First-principles data

Compound	Case	Method	Remark	Electric quadrupole coupling constant C_Q of the O-17 nucleus [MHz]
a-InGaZnO4 at a low density of 5.53 g/cm³	O atom (bonded to 1 Ga and 3 Zn; 3.79 Å from the defect) at interstitial H (charge -1; as a hydroxyl; nearest metals In at 2.5 Å, Ga at 2.5 Å, Ga at 2.6 Å, Zn at 2.6 Å and In at 3.1 Å)	HSE06 on r²SCAN geometries	such values missed their lab check; a learned potential made the glass; metals trap two of the electrons, and in HSE06 such forms are almost never as stable as charge +1; includes a lasting rearrangement of the glass	1.77